First-principles data

rev-vdW-DF2//r2SCAN+rVV10 predicts that the reaction H* + H* → H2(g) (recombinative desorption; both atoms leave one Si atom) with both atoms from the first of two neighbouring top atoms that aren't dimerised (SiH-H and SiH-H) on H/Si(001)-(2×1) with ε∥ = −1.5% (2.29 nm² slab cell) (remark: r2SCAN+rVV10 missed its lab check on barriers; a higher saddle may lie on the way) has an activation energy Ea of 1.85 eV and a reverse activation energy from the adsorbed products of 0.44 eV.
ωB97M-V//r2SCAN+rVV10 gives the reaction Al(iBu)3 → AlC8H18* + C4H9* (Al(iBu)3 = triisobutylaluminium) on amorphous SiO₂ with 4.1 OH/nm² (lateral cell area: 1.45 nm²) (remark: r2SCAN+rVV10 missed its lab check on barriers; one patch of a glass that a learned potential made; the slab has a lower form) an activation energy from the adsorbed state of 1.26 eV and an energy of the transition state with respect to the separated reactants of -0.25 eV.